First-principles data

| Compound | Case | Method | Remark | Vacuum-level shift ΔE_vac from the unmodified surface, with the slab-interior potential as reference [eV] |
|---|---|---|---|---|
| a rearranged form of α-cristobalite SiO2(101) with NH2, after replacing 1.2 NH2 per nm² by F | 1.63 nm² cell | RPBE//r2SCAN+rVV10 | the surface is metastable, as it has a lower form | 0.62 |
| initially bare MgO(100), after replacing 8.5 O per nm² by S | 1.41 nm² cell | r2SCAN+rVV10 | a rebuilt layer, which a real surface needn't reach | 1.46 |
| initially bare rutile SnO2(110), after replacing 3.1 O per nm² by 2 Br each | 1.29 nm² cell | RPBE//r2SCAN+rVV10 | sensitive to the slab's thickness | 0.09 |
| initially bare hexagonal La2O3(0001), after replacing 1.7 O per nm² by 2 Cl each | 1.20 nm² cell | HSE06//r2SCAN+rVV10 | - | 1.25 |
| initially clean Ge(100)-p(2×2) with buckled dimers after adsorption of 6.3 I atoms per nm² | surface unit cell of 1.28 nm² | r2SCAN+rVV10 | this method missed its lab check on level shifts | 0.63 |
| originally bare (1-102) face of alpha-Al2O3 after uptake of 12.3 HF molecules per square nanometer | surface unit cell of 1.22 nm² | RPBE//r2SCAN+rVV10 | a rebuilt layer, which a real surface needn't reach | 1.30 |
| HCl/m-ZrO2(-111) at a coverage of 1.5 HCl per nm², starting from the clean surface | surface unit cell of 1.33 nm² | HSE06//r2SCAN+rVV10 | - | 0.17 |
| initially bare 4H-SiC(11-20) after adsorption of 7.5 Br per nm² | surface unit cell of 1.07 nm² | r2SCAN+rVV10 | this method missed its lab check on level shifts | 0.38 |
| previously adsorbate-free (001) face of monoclinic-phase WO3 in which 3.7 oxygen atoms per nm² have been exchanged for sulfur | surface unit cell of 1.08 nm² | HSE06//r2SCAN+rVV10 | - | -0.88 |
| initially bare In0.5Ga0.5As(110), after adsorbing 4.1 Cl per nm² | 1.46 nm² cell | HSE06//r2SCAN+rVV10 | a rebuilt layer, which a real surface needn't reach; r2SCAN+rVV10 missed its lab check on level shifts; the alloy is an ordered stand-in | 1.31 |
| initially bare SrO-terminated tetragonal SrTiO3(001) surface with 2 F in place of each of 5.0 O per nm² | surface unit cell of 1.21 nm² | r2SCAN+rVV10 | a rebuilt layer, which a real surface needn't reach | 2.04 |
| diamond(111), with one H on each top C atom, after replacing 13.7 H per nm² by Cl | 0.88 nm² cell | rev-vdW-DF2//r2SCAN+rVV10 | r2SCAN+rVV10 missed its lab check on level shifts; this coverage is unstable against its neighbours, or a lower structure was missed | 3.16 |